When the GdSb(100)/ZrN(100) interface is calculated with r2SCAN+rVV10, the work per unit area to separate the interface into two free surfaces is 1.15 J m-2, the shortest interfacial contact distance is 2.70 Å and the Φ(film) − Φ(substrate) is 1.96 eV. When the Cu$_3$NbSe$_4$(110)/CuGaSe$_2$(110) interface is calculated with r2SCAN+rVV10, the work per unit area to separate the interface into two free surfaces is 0.664 J m-2, the shortest interfacial contact distance is 2.31 Å and the interfacial dipole is -0.184 eV. When the RuAl(110)/tetragonal MoO$_2$(101) interface, fit 2 is calculated with r2SCAN+rVV10, the work per unit area to separate the interface into two free surfaces is 2.83 J m-2 and the shortest interfacial contact distance is 1.90 Å. When the Sb$_2$Se$_3$(100)/AlInP$_2$(100) [zincblende (110)] interface is calculated with r2SCAN+rVV10, the work per unit area to separate the interface into two free surfaces is 0.465 J m-2, the shortest interfacial contact distance is 2.52 Å and the interfacial dipole is -0.741 eV. We ran r2SCAN+rVV10 on the RhTe(10-10)/AgAlTe$_2$(101) interface and found that its shortest interfacial contact distance is 2.68 Å and its interfacial dipole is 0.173 eV. When hexagonal La$_5$Si$_3$ (P6$_3$/mcm) is calculated with DFT-r2SCAN, the magnetic moment per atom is 0.30 Bohr magnetons per atom. When the HgCdO$_2$(100)/Sr$_3$SiO$_5$(101) interface is calculated with r2SCAN+rVV10, the work per unit area to separate the interface into two free surfaces is 1.25 J m-2, the shortest interfacial contact distance is 2.21 Å and the interfacial dipole is 0.762 eV. We ran DFT-r2SCAN on Ti2SbP (P63/mmc) and found that its area of the smallest commensurate cell on diamond(001) with at most 2% strain is 158 Å². We ran HSE06 with spin–orbit coupling on CdS0.125Te0.875/CdS0.125Se0.1875Te0.6875 on CdTe(110) and found that its ΔE$_c$ (second layer relative to the first layer) is -0.172 eV, its ΔE$_v$ (first layer relative to the second layer) is 0.0907 eV, its calculated E$_g$(first layer) is 1.06 eV and its calculated E$_g$(second layer) is 0.976 eV. When the AlAs$_{0.1875}$Sb$_{0.8125}$–InAs$_{0.75}$P$_{0.25}$ heterointerface on a (001) InAs substrate is calculated with HSE06 with spin–orbit coupling, the ΔE$_c$ (second layer relative to the first layer) is -1.17 eV, the ΔE$_v$ (first layer relative to the second layer) is 0.174 eV, the calculated E$_g$(first layer) is 1.47 eV and the calculated E$_g$(second layer) is 0.471 eV. We ran r2SCAN+rVV10 on the interface between Nb(110) and HfO$_2$(111) (baddeleyite structure) and found that its interfacial separation is 1.37 Å. When LaNbO$_4$(010) on top of PrNbO$_4$(010) is calculated with r2SCAN+rVV10 with HSE06 band edges (remark: 4f levels left out), the ΔE$_v$ (film relative to the substrate) is 0.0610 eV and the ΔE$_c$ (film relative to the substrate) is 0.0837 eV. When a film of Al$_3$Sr on a-ZrO$_2$ is calculated with DFT-r2SCAN (remark: a learned potential made the glass; this method failed a lab check: effective work function on HfO₂), the eWF is 3.59 eV. We ran r2SCAN+rVV10 on P-3m1 Ge2Sb2Te5(0001) on Fm-3m PbF2(111) and found that its work per unit area to separate the interface into two free surfaces is 0.348 J m-2, its shortest interfacial contact distance is 3.55 Å and its interfacial dipole is -0.0130 eV. We ran r2SCAN+rVV10 with HSE06 band edges on SrNiF$_6$(11-20) on top of WSe$_2$(0001) and found that its ΔE$_v$ (film relative to the substrate) is -3.25 eV and its ΔE$_c$ (film relative to the substrate) is -0.835 eV. We ran r2SCAN+rVV10 on P63mc AlN(11-20) on P2/c Lu2WO6(101), fit 2 and found that its work per unit area to separate the interface into two free surfaces is 3.21 J m-2, its shortest interfacial contact distance is 1.70 Å and its interfacial dipole is -0.790 eV.